First-principles data

Within PBE0-D3(BJ)/SMD//B3LYP-D4 with no outer waters, the displacement of one H2O from [Fe(H2O)6]²⁺(aq) by C3H3N2⁻(aq) to form [Fe(C3H4N2)(OH)(H2O)4]⁺(aq) (ligand, in any protonation state: pyrazole) (remark: the same calculation in ωB97M-V/SMD missed its lab check; the method's mean absolute error on like measurements is 8.8 log units) is found to have a log10 of the complex formation constant at 25 °C of 14.6.